Compound  Space group  Case  Method  Remark  Result
N vacancy decorated with 2 F atoms in the interfacial region of Al2O3 on GaN(0001)  -  1.5 Å deep in GaN, interface 1, Ga-face (0001) GaN/Al2O3  DFT (r2SCAN)  one site in one model; the defect moves or rebonds away from this site; includes a wider rearrangement of the stack; a lower state of another sort isn't counted; not checked against measurements  binding energy (positive if bound) relative to 2 separate atoms of interstitial F 5.1 Å into the GaN (Fermi level at the VBM of GaN) 7.19 eV
reaction Al(CH3CH(CH2)CH3)2(dmap)* → Al(CH3CH(CH2)CH3)(dmap)* + CH3CH(CH2)CH3* on Al/Cu-terminated η2-CuAl(001) (axes b < c < a)  -  dmap: 1-dimethylamino-2-propoxide  harmonic transition-state theory on optB88-vdW//rev-vdW-DF2  the same calculation in rev-vdW-DF2 missed its lab check on barriers  log10 of the rate constant of the forward reaction in s⁻¹ at 200 °C 9.7; log10 of the rate constant of the forward reaction in s⁻¹ at 300 °C 10.2; log10 of the rate constant of the forward reaction in s⁻¹ at 400 °C 10.6; log10 of the reverse rate coefficient in s⁻¹ per surface site at 300 °C, for unit coverages of the reacting species 6.5; log10 of the reactive sticking probability at 300 °C 0.0
amorphous InGaZnO_x (In/Ga/Zn molar ratio 5/1/6)  -  Ga atom (bonded to 4 O; 3.84 Å from the defect) at an O vacancy (charge +2; the missing O was bonded to 2 In and 2 Zn; nearest metals Zn at 2.2 Å, In at 2.2 Å, Zn at 2.6 Å, In at 2.6 Å and Ga at 3.3 Å)  DFT (r2SCAN)  not checked against measurements; a learned potential made the glass; without the cell's charged background, about 0.2 eV higher per unit of positive charge; with the core hole its sign may differ  initial-state contribution to the Ga 1s binding energy shift from the average over Ga atoms in the defect-free film 0.20 eV; Ga 1s binding energy shift without final-state effects, relative to the same atom in the absence of the defect 0.23 eV
bare tetragonal SrTiO3(001), TiO2-ended  -  ordered monolayer of the alcohol C12H26O (R-OH → RO* + H*, R = dodecyl, H* on a surface anion), 3.3 molecules per nm², 1 per cell  r2SCAN+rVV10 on rev-vdW-DF2 geometries  this kind of calculation missed its lab check; such changes were mostly too negative  Φ_coated − Φ_uncoated (step in E_vac at zero band bending) -0.54 eV
fluorinated (-111)-oriented slab of monoclinic ZrO2 with 18.0 × 10¹⁴ fluorine atoms per cm²  -  ligand transfer F* + CCl4 → Cl* + CFCl3, which hands Cl to a top Zr atom (originally bonded to 5 F and 3 O), lateral cell area of 1.33 nm²  RPBE//r2SCAN+rVV10  not checked against measurements; the starting site has a lower form; the surface is metastable, as it has a lower form  energy of adsorption before the reaction step (negative if bound) 0.33 eV; reaction energy before product desorption, relative to the separated reactants 1.63 eV; reaction energy with the surface in its lowest-energy configuration found, separated reactants to separated products 0.33 eV
F on O's site in amorphous In-Ga-Zn oxide (In:Ga:Zn = 2:2:1)  -  at an O site originally bonded to In at 2.10 Å, In at 2.11 Å, In at 2.16 Å, In at 2.65 Å, Fermi level at the conduction band minimum, against ½F2 and ½O2  HSE06 (relaxed in HSE06)  a learned potential made the glass; not checked against measurements; one site in one model  formation energy in charge state +1 -0.89 eV
W(110) with 7.1 nm⁻² of Cl added to the clean surface  -  one impact of a neutral 25 eV Ar atom, incident along the normal, aimed at a point 0.1 Å from the highest atom, which is Cl, on a line that passes 0.08 Å from Cl 1.9 Å above the top and 1.30 Å from W 0.1 Å below the top, slab at 0 K  r2SCAN+rVV10 on r2SCAN geometries  not checked against measurements; one trajectory, not a mean; too near zero to tell its sign  total-energy difference, final state (relaxed slab, departed species at rest) minus initial state (undisturbed slab, free projectile) 0.11 eV
ZrC (zirconium monocarbide)  Fm-3m  gold interstitial  optB86b-vdW on r2SCAN geometries  not checked against measurements; it pushes an atom of C off its site  E_sol(Au) vs. bulk Au 6.68 eV
ZrSiO4  I41/amd  interstitial F  hybrid DFT (HSE06)  -  nearest-neighbour F–Zr distance, charge state -1 2.18 angstrom
MoS2 (2H polytype, P63/mmc) containing 7.7×10²⁰ Si atoms per cm³ on 2.08% of its S lattice sites  -  layered bulk, neutral dopants in a periodic supercell, undoped r2SCAN+rVV10 lattice parameters, without SOC  TASK on r2SCAN+rVV10 geometries  not checked against measurements; the valence band edge is ill-defined  energy shift upon doping of the lowest component of the split valence band maximum -0.197 eV; lowest-sublevel spectral weight of the split valence band edge Ev 55 %; doping-induced shift of the second-lowest sublevel of the split valence band edge 0.432 eV; weight of the second-lowest split VBM level in the spectral function 42 %
paraguanajuatite (bismuth triselenide)  -  molybdenum interstitial, dopant-favourable growth limit, μ_Mo − μ_Mo(elemental) = -0.8 eV  r2SCAN+rVV10 with HSE06 band edges  a lower state may be missing; an unsure finite-size correction; not checked against measurements  formation energy at the VBM for charge state +6 0.47 eV
intermediate in the gas-phase ligand-exchange reaction IrHF5 + BH3 → IrH2F4 + BH2F  -  quartet, whose only reacting bonds are the old B-H and the new B-F  ωB97M-V//ωB97X-D3(BJ)  not checked against measurements; strong spin-orbit coupling is left out  H − H(separated reactants) at 298 K -196.5 kJ mol⁻¹